Calculated properties

According to r²SCAN, 2H-CuGaO2 has a temperature coefficient of the band gap at 300 K of -0.39 meV/K, a ΔEg(ZPR) of -265 meV, a band-gap renormalisation ΔEg at T = 300 K of -333 meV, a ΔEg (0 K → 300 K) of -68 meV and an average electronic dielectric constant of 5.50.

According to r²SCAN, cubic pyrochlore Ca2Ta2O7 has an electron-phonon contribution to the band gap temperature coefficient at 300 K (fixed lattice) of -0.65 meV/K, an electron-phonon zero-point renormalization of the band gap (fixed lattice) of -536 meV and a vibrational correction to the static bandgap at 300 K without lattice expansion of -632 meV.

According to r²SCAN, tetragonal zircon BiVO4 has a temperature coefficient of the band gap at 300 K of -0.47 meV/K, a ΔEg(ZPR) of -371 meV, a band-gap renormalisation ΔEg at T = 300 K of -451 meV, a ΔEg (0 K → 300 K) of -80 meV and an average electronic dielectric constant of 5.30.

According to r²SCAN, 4H-ZnS has an electron-phonon contribution to the band gap temperature coefficient at 300 K (fixed lattice) of -0.44 meV/K, an electron-phonon zero-point renormalization of the band gap (fixed lattice) of -104 meV and a vibrational correction to the static bandgap at 300 K without lattice expansion of -193 meV.

According to r²SCAN, Ba3SbP (P21/c) has a temperature coefficient of the band gap at 300 K of -0.49 meV/K, a ΔEg(ZPR) of -117 meV, a band-gap renormalisation ΔEg at T = 300 K of -216 meV, a ΔEg (0 K → 300 K) of -99 meV and an average electronic dielectric constant of 8.60.

According to r²SCAN, tetragonal PbTiO3 (P4mm) has an electron-phonon contribution to the band gap temperature coefficient at 300 K (fixed lattice) of -0.40 meV/K, an electron-phonon zero-point renormalization of the band gap (fixed lattice) of -284 meV and a vibrational correction to the static bandgap at 300 K without lattice expansion of -361 meV.

According to r²SCAN, ordered In0.875Al0.125P (F-43m) has an electron-phonon contribution to the band gap temperature coefficient at 300 K (fixed lattice) of -0.29 meV/K, an electron-phonon zero-point renormalization of the band gap (fixed lattice) of -54 meV and a vibrational correction to the static bandgap at 300 K without lattice expansion of -117 meV.

According to r²SCAN, CsAgSe4 (P212121) has a temperature coefficient of the band gap at 300 K of -0.95 meV/K, a ΔEg(ZPR) of -115 meV, a band-gap renormalisation ΔEg at T = 300 K of -333 meV, a ΔEg (0 K → 300 K) of -218 meV and an average electronic dielectric constant of 6.40.